DFT results

La₆CBi₂ (space group No. 225) was studied in r2SCAN+rVV10, where its ħω_p (intraband, unscreened) equals 3.38 eV, its lowest plasmon energy equals 10.75 eV, its solar absorptivity of the opaque material equals 47 %, its light transmittance τ_v of a 10 nm layer equals 47 % and its avg. Im ε_inter for λ from 800 to 2500 nm equals 28.